Crystal & Space group & Case & Method & Theoretical band gap [eV] \\
\hline
trigonal Rb$_{2}$LiRhBr$_{6}$ & P$\bar{3}$m1 & (10$\bar{1}$0) face, 18.9 Å thick & r²SCAN+rVV10 & 1.69 \\